DFT results

At the HSE06 hybrid DFT level, Na5H4F (space group R-3m) shows a V/N of 14 Å³ per atom.